a calculation of effective masses (r2SCAN on HSE06+D3's structure, without spin-orbit coupling) gives Cd5S4Br2 (space group P-4m2) a hole mass in the lightest direction of 1.05 mₑ, a hole mass in the heaviest direction of 3.22 mₑ, a holes' distance to the next band at their edge of 0.00 eV, an electrons' least distance to the next band, among the states near their edge of 0.96 eV and a holes' least distance to the next band, among the states near their edge of 0.00 eV.
r2SCAN+rVV10, for the best-conducting or the mean polarisation gives In4Sn (space group P-3m1) an energy of the lowest plasmon for the best-conducting or the mean polarisation of 11.61 eV.